DFT results

At the r2SCAN level, a (021)-oriented surface of ReOsSi2P [Pbcn] shows a WF of 4.76 eV.
According to r2SCAN, a (0001)-oriented surface of CuAl2Hf2N5 [R-3m] has a WF of 4.72 eV.
According to r2SCAN, the (0001) surface of Zr14C10O2N3 [P-3m1] has a WF of 5.25 eV.
According to r2SCAN, the (101) surface of Nb10ZnAl4 [I4/m] has a WF of 3.89 eV.
At the r2SCAN+rVV10 level, a (011)-oriented surface of trinickel boride (Ni3B) [Pnma] (spin polarisation off) shows a WF of 4.89 eV.
According to r2SCAN, a (10-10)-oriented surface of GeSi [P-3m1] has a WF of 4.65 eV.
According to r2SCAN, a (101)-oriented surface of RhIrP [P4/nmm] has a WF of 4.84 eV.
At the r2SCAN level, a (210)-oriented surface of Pt2Ga [Fm-3m] shows a WF of 4.98 eV.